Calculated properties

According to r2SCAN+U, cubic Al4CoO8Zn (space group F-43m) (for T = 600 K) has a frequency below which heat is carried (50%) of 109 cm-1 and a frequency below which heat is carried (90%) of 333 cm-1.